r2SCAN run on delafossite copper aluminum oxide (space group R-3m), -1% biaxial strain in the (11-20) plane finished: c-axis lattice parameter = 16.80 Å, density ρ = 5.213 g/cm^3, average nearest-neighbor distance = 1.857 Å, shortest Cu–X distance (X in the first shell) = 1.848 Å, longest center-to-vertex distance in the Cu coordination polyhedron = 1.848 Å, strain perpendicular to the (11-20) plane = 0.558 % [observed: unstrained CuAlO2 (CsCl2I type, R-3m): a = 2.87, c = 16.98 Å; unstrained CuAlO2 (rhombohedral, R-3m): density 5.104 g/cm³ (X-ray)]
r2SCAN run on Ga4AlAs3Sb2 (space group R3m), +1.2% biaxial strain in the (10-10) plane finished: c-axis lattice parameter = 51.30 Å, density ρ = 5.022 g/cm^3, average nearest-neighbor distance = 2.516 Å, shortest Sb–X distance (X in the first shell) = 2.591 Å, longest center-to-vertex distance in the Sb coordination polyhedron = 2.678 Å, strain perpendicular to the (10-10) plane = -0.683 %
r2SCAN run on Hg5SSe4 (space group I-4m2) (remark: doubtful: two programs disagree under PBEsol) finished: c-axis lattice parameter = 30.49 Å
r2SCAN run on LaPt2As2 (space group I4/mmm) (remark: doubtful: two programs disagree under PBEsol) finished: c-axis lattice parameter = 9.583 Å